First-principles data

Calculations on a Ga atom (with a share of the trapped electrons; neighbours O at 1.85, 1.87 and 1.92 Å; nearest metal In at 2.78 Å; 1.47 Å from the defect) at an O vacancy (charge 0; the missing O was bonded to 1 In, 1 Ga and 1 Zn; nearest metals Ga at 1.5 Å, In at 1.9 Å, Zn at 2.2 Å, Ga at 3.3 Å and Ga at 3.4 Å) in amorphous InGaZnO4 of low density (4.75 g/cm³) with r2SCAN meta-GGA (remark: a learned potential made the glass) yield an additional s electron count in the atom's sphere compared with its defect-free value of 0.07.